Cu₅Sn₄Sb₂ (0001) (P3̄m1)
functional: r2SCAN+rVV10
surface energy: 0.43 J/m2

Li₂CuGaAl₂Ge₆N₁₂ (Pc)
functional: r2SCAN meta-GGA
bulk modulus: 173 GPa